First-principles data

At the HSE06 level, orthorhombic CaScNi₂Al₄ (010) in Amm2 (4.0 Å slab) (remark: doubtful: it includes the strain energy of another functional's geometry) shows a surface energy of 1.5 J/m2. According to r2SCAN0, monoclinic ordered Ba₂Sn₀.₅Ge₀.₅P₂ in P2₁ has a computed band gap of 1.5 eV. According to HSE06, trigonal Sr₂MgS₃ (10-10) in P-3m1 (7.0 Å slab) has an ionization energy of 5.4 eV. According to PBEsol, cubic MgBeC in F-43m has a volume of 10 Å³/atom. At the LDA level, tetragonal BaAgGaGe₂ (100) in I-4m2 (6.9 Å slab) shows a surface energy of 0.9 J/m2. At the r2SCAN+D3(BJ) level, a neutral S-site vacancy (site 2 of 4) in monoclinic ordered In₀.₁₂₅Ga₀.₈₇₅Se₀.₅S₀.₅ in Pm (32 atoms per supercell) shows a computed widest gap near the Fermi level of 0.571 eV and a computed gap between filled and empty levels of 0.571 eV. At the HSE12s level, a 2D sheet of trigonal BeTlSbCl₆ in P3 (1-layer slab) (remark: doubtful) shows an ionization energy of 5.6 eV. According to r2SCAN, monoclinic Ta₅Mo₂ (001) in C2/m (7.2 Å slab) has a surface energy of 3.2 J/m2. At the PBEsol+D3(BJ) level, a sheet of GaGeSe in R-3m (2 layers) shows an ionization energy of 4.9 eV. At the LDA level, monoclinic Sr₂HfBiO₆ in C2/m (remark: doubtful: the average over energy may be far from the value at the Fermi level itself, and can even change the other way) shows a density of states within about 0.4 eV of the Fermi level of 0.210 states/eV per atom. According to MACE-MPA-0 (machine-learned potential), hexagonal Hf₆AuAs₂ (10-10) in P-62m (6.4 Å slab) has a surface energy of 1.4 J/m2. According to LDA, the (101) surface of Ru2Al3 in I4/mmm (12.0 Å film) has a computed band gap of 0.0 eV.